Simulation summary

Q: What does DFT (LDA) give for a C-for-N substitution in Zr4PN2 [#63] (1 in every 8 substituted)?
A: The average DOS within approximately ±0.4 eV of the Fermi level is 0.449 states/eV per atom.

Task: estimate the DFT (LDA) result for a Li-for-Cu substitution (site 1 of 2) in AuCu3 [#139] (1 in every 24 substituted).
Answer: average DOS within approximately ±0.4 eV of the Fermi level 0.270 states/eV per atom